Crystal; Space group; Case; Functional; Remark; Result
SiGe3N4O2; P1; O_i^0 center, 30-atom simulation cell; HSE06@PBE; -; "calculated max. energy gap near E_F 4.641 eV; calculated HOMO-LUMO gap 4.641 eV"
WMoS2Se2; Pm; -; rVV10; -; bulk elastic modulus 54 GPa
Nb2Mo2Se3S3; Pm; -; LAK; -; DOS near E_F (about ±0.4 eV) 0.354 states/eV per atom
Ag3ClF2; I4/mmm; -; PET-MAD-S 1.6 (machine-learned potential); -; maximum zone-centre vibrational frequency of the computational cell 322.1 cm-1
CdHgSSe; P3m1; -; DFT (LDA); doubtful; "G_Hill 15.06 GPa; VRH Young's modulus 41.86 GPa; elastic stiffness c11 83.57 GPa; elastic stiffness c12 56.34 GPa; elastic stiffness c13 48.05 GPa; elastic stiffness c33 97.59 GPa"
In3AlP2As2; R3m; neutral In-on-As antisite (next to 1 Al and 3 In), 32-atom cell; DFT (LDA); doubtful; "total spin moment per cell 0.207 Bohr magnetons; maximum spin magnetic moment on a single atom 0.056 Bohr magnetons"
ordered Bi2S1.5Se1.5; Pm; Pb_Bi center (site 7 of 8), sublattice concentration 1/16; PET-OMat-S (machine-learned potential); doubtful: it includes the strain energy of another functional's geometry; substitution energy E_sub -0.05 eV
SnSi2CGe2; P3m1; (11-20) slab, 3.8 Å thick; DFT-HSE06; -; electron affinity χ 4.08 eV